Simulation summary

trigonal Y3Au2Ag3 [P31m], neutral interstitial C, 24 atoms per supercell | r2SCAN | largest shift of a host atom: 0.592 Å
tetragonal LuGe2TaO8 [I-4], neutral O vacancy defect (site 2 of 2), 24 atoms per supercell | HSE06 | largest shift of a host atom: 0.378 Å
orthorhombic Y4Au3Zn [Pmm2], neutral Zn self-interstitial, 32 atoms per supercell | r2SCAN (remark: doubtful: the result may have an error that comes from the set-up or the analysis) | largest shift of a host atom: 2.230 Å
orthorhombic Hf3GaN [Cmcm], neutral N self-interstitial, 30 atoms per supercell | r2SCAN | largest shift of a host atom: 0.147 Å
orthorhombic Fe5Co5PtNi [Imm2], neutral Co vacancy defect (site 2 of 5), 24 atoms per supercell | r2SCAN | largest shift of a host atom: 0.117 Å
rhombohedral TiNb3C3 [R3m], neutral interstitial N, 28 atoms per supercell | r2SCAN | largest shift of a host atom: 0.138 Å
tetragonal Rb5Hg19 [I4/m], neutral Hg self-interstitial, 24 atoms per supercell | r2SCAN | largest shift of a host atom: 0.916 Å
rhombohedral Sr3Rh2Cu [R-3c], neutral Rh vacancy defect, 24 atoms per supercell | r2SCAN | largest shift of a host atom: 0.105 Å
triclinic AuAsTe [P-1], neutral As self-interstitial, 30 atoms per supercell | PBEsol | largest shift of a host atom: 0.957 Å
cubic Rh2CuGe [Fm-3m], neutral interstitial N, 32 atoms per supercell | r2SCAN | largest shift of a host atom: 0.525 Å
K2ScTlI6 [R3], neutral I vacancy (site 2 of 2), 30-atom cell | PBEsol | largest shift of a host atom: 1.805 Å
rhombohedral Mg2IrInO6 [R3], neutral Ir self-interstitial, 40 atoms per supercell | r2SCAN (remark: not the ground state) | largest shift of a host atom: 0.519 Å
tetragonal La3Si2N3O4 [I-4m2], neutral interstitial Cu, 60 atoms per supercell | r2SCAN | largest shift of a host atom: 0.210 Å
monoclinic Ga3Al5N7As [Cm], neutral interstitial Li, 32 atoms per supercell | r2SCAN | largest shift of a host atom: 0.208 Å
alpha-KLuW2O8, neutral O vacancy defect (site 3 of 4), 48 atoms per supercell | r2SCAN | largest shift of a host atom: 0.449 Å
HfPtPd2Te8 [P3m1], neutral Te interstitial, 36-atom cell | r2SCAN | largest shift of a host atom: 0.872 Å
YZrIr [P31m], neutral Ir interstitial, 27-atom cell | r2SCAN | largest shift of a host atom: 1.879 Å
BaGaSbF [P4/nmm], neutral N interstitial, 32-atom cell | r2SCAN | largest shift of a host atom: 0.505 Å
AgCuS [Cmcm], neutral Cu-on-Ag antisite, 24-atom cell | r2SCAN | largest shift of a host atom: 0.257 Å
monoclinic CdZn6S7 [C2], neutral interstitial Cu, 28 atoms per supercell | r2SCAN | largest shift of a host atom: 0.111 Å
rhombohedral Y8C3Se4O [R-3m], neutral Se self-interstitial, 32 atoms per supercell | r2SCAN | largest shift of a host atom: 2.264 Å
rhombohedral HfSeH2 [R-3m], neutral interstitial Li, 32 atoms per supercell | r2SCAN+D3(BJ) | largest shift of a host atom: 0.046 Å
hexagonal NbFeB4 [P6/mmm], neutral interstitial O, 24 atoms per supercell | r2SCAN | largest shift of a host atom: 0.363 Å
rhombohedral Rb2FeSe2O6 [R-3m], neutral O self-interstitial, 44 atoms per supercell | r2SCAN | largest shift of a host atom: 2.031 Å
monoclinic PbSn3S4 [Pm], neutral Pb self-interstitial, 32 atoms per supercell | r2SCAN+rVV10 | largest shift of a host atom: 1.102 Å
trigonal Hf5S3Se5Te2 [P3m1], neutral Se self-interstitial, 45 atoms per supercell | r2SCAN+D3(BJ) | largest shift of a host atom: 2.379 Å
trigonal Mg2Zn2S3Te [P3m1], neutral Zn self-interstitial, 32 atoms per supercell | r2SCAN | largest shift of a host atom: 0.290 Å
BaLa2O4 [Cmcm], neutral Ba interstitial, 28-atom cell | r2SCAN | largest shift of a host atom: 1.441 Å
rhombohedral SrPbSe2 [R-3m], neutral interstitial O, 28 atoms per supercell | r2SCAN | largest shift of a host atom: 0.364 Å
monoclinic In2Ga2AlN5 [Cm], neutral Ga self-interstitial, 30 atoms per supercell | r2SCAN | largest shift of a host atom: 0.976 Å
WZ AlAs, neutral interstitial Li, 48 atoms per supercell | r2SCAN | largest shift of a host atom: 0.123 Å
cubic Ba4CaSn3O12 [Im-3m], neutral interstitial C, 40 atoms per supercell | PBEsol | largest shift of a host atom: 1.097 Å